Computed values

intermetallic Sc₂NiCu (111) [Fm3̄m], treated as non-magnetic / r2SCAN+rVV10 / WF 3.27 eV
KBeAlAs₂ (potassium beryllium aluminum arsenide) [I4̄m2], (001) surface plane / r2SCAN+rVV10 / valence band maximum below the vacuum level 1.83 eV
rutile-type ZrO2 [P42/mnm] / DFT-r2SCAN / calculated E_gap 4.13 eV; vs lab value: ZrO2 (phase not stated): band gap = 5.8 eV (gate oxide)
CsNi₂P₂ (cesium nickel phosphide) [C2/m] / DFT-r2SCAN / net transport spin polarization along the majority-spin direction 0.00 % / smallest unscreened plasma frequency for any polarisation direction 0.96 eV / maximum plasma frequency over all directions 4.34 eV / resistivity–MFP product 26.8 10⁻¹⁶ Ω m² / product of bulk resistivity and mean free path along the most favourable axis 15.1 10⁻¹⁶ Ω m² / resistivity times electron mean free path along the axis where the product is largest 266.4 10⁻¹⁶ Ω m²
CaCuPt2O6 [C2/m] / Boltzmann equation in r2SCAN+U / κC/(κP + κC) at T = 300 K (r2SCAN+U phonon BTE) 2.00 % / mean fractional linewidth ⟨Γ/ω⟩ at T = 300 K from the r2SCAN+U phonon Boltzmann equation 1.50 %
Ca₂Zr₇O₁₆ (calcium zirconium oxide) [P1̄] / DFT-r2SCAN / formation energy from the elements -3.62 eV per atom
intermetallic Ir₃Sn₂Bi (0001) [P6̄2m] / DFT-r2SCAN / WF 4.45 eV
Fe2CoNi [F-43m] / DFT-r2SCAN / magnetization M 2.08 μ_B/atom
K₁₂MoO₆ (potassium molybdenum oxide) [R3̄] / DFT-r2SCAN / smallest eigenvalue of the plasma frequency tensor 1.76 eV / Ep,mid/Ep,max of the three principal plasma energies 1 / solar absorption efficiency of a flat surface 57 % / visible light transmittance of a film 10 nm thick 92 % / plasmonic quality factor −ε1/ε2 at 633 nm 0.87 / reflectivity at 633 nm 42 %
intermetallic Hf₂Co [I4/mcm], treated as non-magnetic / DFT-r2SCAN / calculated E_gap 0.00 eV; vs lab value: Hf2Co (E9_3, Fd-3m): band gap = 0 eV (a metal, no gap)
ordered TaGe₀.₂₅Si₁.₇₅ [P3₂12] / DFT-r2SCAN / smallest unscreened plasma frequency for any polarisation direction 2.88 eV / maximum plasma frequency over all directions 3.88 eV / resistivity–MFP product 23.4 10⁻¹⁶ Ω m² / product of bulk resistivity and mean free path along the most favourable axis 21.8 10⁻¹⁶ Ω m² / resistivity times electron mean free path along the axis where the product is largest 27.3 10⁻¹⁶ Ω m² / square root of the Fermi-surface average of v_F² 4.34 10⁵ m/s
ordered CdSe₀.₅S₀.₅ [I4̄2d] / DFT-HSE06 / mean atomic volume 27.1 A^3/atom
Hf₂(CN₂)F₆ [P4₂/mcm] / r2SCANh / formation energy from the elements -2.92 eV per atom
Mg₂SiO₄ [Cmc2₁] / DFT-r2SCAN / lattice thermal conductivity along the most conductive direction at 300 K (BTE, r2SCAN) 14.03 W/(m·K)
Sc₂Nb₂InC₃ (scandium niobium indium carbide) [P6₃/mmc] / DFT-PBEsol / formation energy from the elements -0.70 eV per atom
intermetallic Zr₈Re [C2/m] / DFT-r2SCAN / formation energy from the elements -0.03 eV per atom